Computed values

HNMe2 adsorbed on bare RuAl(110), coverage 1.00 × 10¹⁴ cm⁻², molecular state by vdW-DF2 (remark: the same calculation in r2SCAN+rVV10 missed its lab check) => adsorption energy E_ads (negative = exothermic) -0.94 eV
the gas-phase silylation TiCl4 + SiH4 → Ti(SiH3)Cl3 + HCl by CCSD(T)//ωB97X-D3(BJ) (remark: not checked against measurements) => enthalpy of reaction at 298 K 155.8 kJ/mol
the reaction Rh(CH2CHCHCH2)* → Rh(CH2CHCCH2)* + H* on Rh(111) by harmonic transition-state theory on RPBE//rev-vdW-DF2 => log10 of the rate constant of the forward reaction in s⁻¹ at 200 °C 5.8, log10 of the rate constant of the forward reaction in s⁻¹ at 300 °C 7.0, log10 of the rate constant of the forward reaction in s⁻¹ at 400 °C 7.8, log10 of the backward rate constant in site⁻¹ s⁻¹ at 300 °C and unit coverages 8.2
bare, distorted (100) surface of cubic TaN, surface Ta atom (bonded to 5 N, and to O and C of the adsorbate; 0.6 Å below the adsorbate-free surface's top heavy atom; one of 2 alike) beside intact adsorbed Mo(CO)6, adsorbate coverage of 0.65 per nm² by PBEsol ΔSCF on r2SCAN+rVV10 geometries (remark: its lab check passed, but had no case like this; the thin slab distorts; the surface is metastable, as it has a lower form; the slab is probably too thin, so it may be 0.4 eV off; its calibration, in a metal, may not carry over) => Ta 4f7/2 binding energy (referenced to the Fermi level, calibrated to one measured line) 23.94 eV
gaseous H2O2, name: hydrogen peroxide by ωB97X-D3(BJ) => net charge on each OH group from Hirshfeld population analysis 0 e
4H-SiC in P63mc, interstitial H, 4H polytype, charge +1, Cs symmetry, local vibrational mode: the highest of 3, mainly a stretch of C-H by HSE06 at r2SCAN's lattice => ω_harm 2777 1/cm
non-crystalline In-Ga oxide of metal composition In:Ga = 1:5, H atom (neighbours Ga at 2.06 Å (which has 4 O); nearest O at 2.21 and 2.46 Å; H at 2.20 Å) with the most spin in its sphere at an O vacancy holding two H (charge +1; as two H on metals; the missing O was bonded to 1 In and 3 Ga; nearest metals Ga at 2.1 Å, Ga at 2.3 Å, In at 2.3 Å, Ga at 2.9 Å and In at 3.6 Å) by r2SCAN (remark: a learned potential made the glass; the structure isn't a minimum in HSE06; this form is never the stable one in HSE06) => atomic s spin population ρs in the PAW sphere 0.313 electrons
a 6-atom Ag cluster on bare TaC(100), lowest form found, unreacted with the surface by PBEsol (remark: the same calculation in r2SCAN+rVV10 missed its lab check) => binding energy per atom relative to isolated adatoms (positive = bound) 0.68 eV, detachment energy of one atom to an isolated adatom 0.94 eV, E_f/atom, referenced to the bulk metal 0.59 eV, E_bind per atom, free-atom reference (positive = stable) 2.50 eV, dissociation energy into adsorbed 4-atom and 2-atom clusters 1.14 eV, dissociation energy into adsorbed 3-atom and 3-atom clusters 1.39 eV
Si–N bond-breaking reaction between HCl and Si(NH2)3-NHSiH3 (silicon nitride in the cluster approximation) under aqueous conditions, explicit solvation by 3 extra waters, 1 molar etchant in preassociated form, associative channel by ωB97M-V/SMD//B3LYP-D4 (remark: this method missed its lab check) => ΔG of the reactant complex vs. separated reactants (25 °C) -33.4 kJ/mol, Gibbs energy of activation Δ‡G for TS1 measured from the isolated reactants (formation of the Si-Cl bond, 25 °C) 31.2 kJ/mol, relative Gibbs energy of the intermediate adduct (25 °C, separated reactants taken as zero) 24.9 kJ/mol, G_rel(TS2) at 25 °C (Si–N bond rupture, isolated reactants = 0) 31.6 kJ/mol, Gibbs free energy of the product complex relative to the separated reactants at 25 °C -44.4 kJ/mol
amorphous Si3N4 with 4.3 NH2 and 4.3 NH per nm², carrying the product of N-H* + Mo(NtBu)2(NMe2)2 → N-Mo(NtBu)2(NMe2)* + HNMe2, H2 adsorbed, 2.33 nm² cell, gas at 10 Pa by transition-state theory on ωB97M-V//r2SCAN+rVV10 (remark: not checked against measurements; one patch of a glass that a learned potential made; the slab has a lower form) => log₁₀ of the equilibrium fractional surface coverage of the undissociated molecule at 250 °C, reactions excluded -7.5
an O vacancy in amorphous In-Ga oxide (In:Ga = 2:1), 180-atom sample no. 5 by HSE06 + transition-state theory with r2SCAN prefactors (remark: a learned potential made the glass; not checked against measurements; corrected for the glass's own relaxation) => activation energy of the defect's diffusivity at charge +2, 100 to 400 °C 1.09 eV, log10 of the Arrhenius prefactor of the diffusivity in cm²/s for charge +2 between 100 and 400 °C -2.1
gas-phase DEA channel Ir(NH2)2 + e⁻ → Ir(NH2) + NH2⁻ by CCSD(T)//ωB97X-D3(BJ) (remark: not checked against measurements) => thermodynamic energy threshold E_thr at 0 K 2.99 eV
amorphous InGaZnO4 (cooled at 270 K/ps), O atom (bonded to 1 In and 2 Ga at 1.84 to 2.06 Å), defect-free, quenched sample 2 by r2SCAN with semicore states (remark: such values missed their lab check; a learned potential made the glass) => C_Q (e²qQ/h) of ¹⁷O 5.60 MHz
Si(CH3)3–OSiH3 + OH⁻(aq) (Si–O cleavage, low-k SiCOH cluster model), with 3 extra explicit water molecules and 1 M etchant, via an associative route by ωB97M-V/C-PCM//B3LYP-D4 (remark: this method missed its lab check) => maximum Gibbs energy rise from the reactants or any minimum to a later transition state at 25 °C 69.5 kJ/mol, log₁₀(k_TST/s⁻¹) per bond (25 °C, [etchant] = 1 M) 0.6
atomic Cl adsorbed on GaN(0001), with H on three in four of the top Ga atoms, 0.95 adsorbates per nm² by r2SCAN+rVV10 (remark: a self-trapped state could be lower; the gap nearly closes, so it's sensitive to the cell and method; the slab has an unscreened polarization field; at best metastable, as a reacted form is lower in r2SCAN+rVV10) => shortest Cl(adsorbate)-Ga(surface) bond length 2.16 Å
gas-phase reaction Ti(iBu)(NMe2)3 → TiH(NMe2)3 + Me2C=CH2 by ωB97M-V//PBE0-D3(BJ) (remark: not checked against measurements) => single-step enthalpy barrier at 298 K 136.5 kJ/mol, activation Gibbs energy ΔG‡ at 298 K and 1 bar for a single step 139 kJ/mol, activation Gibbs energy ΔG‡ at 500 K and 1 bar for a single step 140 kJ/mol, activation Gibbs energy ΔG‡ at 700 K and 1 bar for a single step 141 kJ/mol
gaseous B(CH2SiMe3)Cl2, name: dichloro(trimethylsilylmethyl)borane by PBE0-D3(BJ)//ωB97X-D3(BJ) => IE_v 10.08 eV, adiabatic ionization energy 9.37 eV
electron-induced cleavage of a free ZnF(OH) molecule into neutral ZnF, the OH⁺ fragment ion and 2 outgoing electrons by B2GP-PLYP-D3(BJ)//ωB97X-D3(BJ) (remark: not checked against measurements) => thermodynamic energy threshold E_thr at 0 K 17.03 eV
Mo(110), with half a layer of O in threefold hollows (2×1), one impact of a neutral 25 eV Ar atom, incident along the normal, aimed at a point 0.1 Å from the highest Mo atom, on a line that passes 1.77 Å from O 1.1 Å above the top and 1.78 Å from O 1.1 Å above the top, slab at 0 K, depths below the host's highest atom, negative above it by r2SCAN molecular dynamics (remark: one trajectory, not a mean) => potential energy change at 144.2 fs 11.76 eV, potential energy change at 311.1 fs 7.77 eV
Si(OH)3–CH3 + NH2O⁻(aq) (Si–C cleavage, low-k SiCOH cluster model), with 3 extra explicit water molecules and 1 M etchant, via an associative route by DLPNO-CCSD(T)/CBS//B3LYP-D4 plus ωB97M-V/SMD solvation (remark: this method missed its lab check; the change with temperature is unreliable; B3LYP-D4 and ωB97M-V disagree, so the saddle may be misplaced) => log₁₀(k_TST/s⁻¹) per bond (80 °C, [etchant] = 1 M) -7.6
the gas-phase reaction Fe(Me-amd)2 + H2O → Fe(OH)(Me-amd) + HMe-amd, Me-amd: N,N'-dimethylacetamidinato by ωB97M-V//PBE0-D3(BJ) (remark: not checked against measurements; a ground state's spin is unsure) => reaction enthalpy at 298 K 31.7 kJ/mol, ΔG (298 K, 1 bar) 21 kJ/mol, ΔG (500 K, 1 bar) 13 kJ/mol, ΔG (700 K, 1 bar) 3 kJ/mol
ZrB2 (zirconium boride) in P6/mmm, vacancy-mediated Mo diffusion, at a Zr lattice site with a paired Zr vacancy, rich limits bounded by the pure elements or by spontaneously forming vacancies, no competing compounds included by PBEsol on r2SCAN geometries (remark: the same calculation in r2SCAN missed its lab check; may not be converged with the cell's size; diffusion in real samples may be far faster) => Zr-rich activation energy for diffusion via equilibrium vacancies 11.79 eV, B-rich activation energy for diffusion via equilibrium vacancies 8.55 eV
reactant complex of the gas-phase protolysis WH2Cp2 + HCl → WH2CpCl + CpH, singlet state by r2SCAN-D4//ωB97X-D3(BJ) (remark: not checked against measurements) => ΔH(298 K) relative to separated reactants -37.5 kJ/mol
isolated neutral H–Cl diatomic system, CM-frame energies, classical scattering off the repulsive wall of the lowest electronic state found by scalar-relativistic LDA (remark: not checked against measurements) => diffusion cross-section Q⁽¹⁾ at E = 100 eV 0.727 Å², diffusion cross-section Q⁽¹⁾ at E = 300 eV 0.297 Å², diffusion cross-section Q⁽¹⁾ at E = 1000 eV 0.0833 Å², diffusion cross-section Q⁽¹⁾ at E = 3000 eV 0.0216 Å²
amorphous indium gallium zinc oxide with an atomic ratio of In:Ga:Zn = 1:2:1, O atom (neighbours In at 2.05 Å (which has 6 O), In at 2.10 Å (5 O), In at 2.19 Å (6 O), In at 2.28 Å (5 O)), defect-free, melt-quenched sample 3, broadened by 1 eV, energy scale aligned to the experimental peak of ZnO by LAK with a full core hole on r2SCAN geometries (remark: such values missed their lab check; a learned potential made the glass) => O K-edge XANES onset energy at σ = 0.25 Mb 531.84 eV, normalized first moment of the O K-edge XAS spectrum over 528–548 eV 538.38 eV, O K-edge XANES peak energy (peak 1 of 3) 533.5 eV, O K-edge absorption peak energy (2nd of 3 peaks) 537.4 eV, O K-edge XAS peak energy E_peak (3rd of 3) 540.8 eV
Ru in P63/mmc, substitutional-interstitial Al-H pair (Al on the Ru site), supercell, N_sites = 96 by PBEsol on rescaled r2SCAN geometries (remark: not checked against measurements) => binding energy (most stable structure identified, positive for attraction and negative for repulsion) 0.060 eV
amorphous indium gallium zinc oxide with an atomic ratio of In:Ga:Zn = 2:1:1, O atom (of a hydroxyl; neighbours Zn at 2.06 Å (which has 5 O), Ga at 2.08 Å (5 O), In at 2.12 Å (6 O); H at 0.997 Å; 1.0 Å from the defect) at interstitial H (charge +1; as a hydroxyl; nearest metals Zn at 2.5 Å, Ga at 2.5 Å, In at 2.6 Å, Ga at 2.7 Å and In at 2.8 Å) by HSE06 on r2SCAN geometries (remark: such values missed their lab check; a learned potential made the glass) => C_Q (e²qQ/h) of ¹⁷O -4.34 MHz, electric-field-gradient (EFG) asymmetry η 0.22
a-Ta2O5 between two TiN(001) contacts (5.2 extra O/nm²), Ta atom (bonded to 5 O at 1.83 to 2.18 Å; 3.3 Å into the amorphous Ta2O5 from the electrode's outer plane) in a stack by PBEsol ΔSCF on r2SCAN geometries (remark: atoms' shifts narrowly missed their lab check; one small model of the interface; a final state screened by an electron from the metal, up to 1 eV under the poorly screened one; the oxide's binding energies are probably too high) => Ta 4f binding energy relative to gas-phase TaF5 (solid referenced to the Fermi level, gas to the vacuum level) -10.04 eV
Cu-Al compound Cu3Al in Pmmn, point defect v_Al, with b the longer of the a and b axes by r2SCAN + dilute-defect thermodynamics (remark: this method missed its lab check on diffusion in compounds) => apparent defect formation energy at 300 °C, stoichiometric composition 1.52 eV, E_f^eff (300 °C, 0.2 at.% excess Al) 1.78 eV, E_f^eff (300 °C, 0.2 at.% excess Cu) 1.26 eV
N_O defect in a-In-Zn-O (In/Zn = 1/3), site: O, original first shell: 3 Zn at 1.93/2.02/2.03 Å + 1 In at 2.11 Å by r2SCAN (remark: a learned potential made the glass; not checked against measurements, and a related check on crystals missed; the RPA puts such levels lower in energy; one site in one model) => transition level (-/+) below Ec 0.48 eV
SiMe3Cl adsorbed on fluorinated bixbyite In2O3(111), with 3.4 bridging F per nm², coverage 0.56 × 10¹⁴ cm⁻², molecular state by rev-vdW-DF2//r2SCAN+rVV10 (remark: not checked against measurements; at best metastable, as a reacted form is lower in r2SCAN+rVV10) => adsorption energy E_ads (negative = exothermic) -0.78 eV
non-crystalline In-Zn oxide of metal composition In:Zn = 1:2, O atom (bonded to 1 In and 3 Zn at 1.89 to 2.17 Å), pristine, quenched model 2 by LAK on r2SCAN geometries (remark: such values missed their lab check; a learned potential made the glass) => C_Q (e²qQ/h) of ¹⁷O -3.42 MHz